DFT results

[r2SCAN] initially clean asymmetric-dimer Ge(100)-p(2×2) with F added to a coverage of 1.6 × 10¹⁴ atoms/cm², recoil ejection of F from the surface, F recoil perpendicular to and away from the surface, outermost site, 1 F–Ge surface bond, cell area 1.28 nm², 0 K: r(F–Ge) of the bond to the substrate prior to the kick = 1.78 Å, net atomic charge from Bader analysis of the F atom about to be kicked = -0.68 e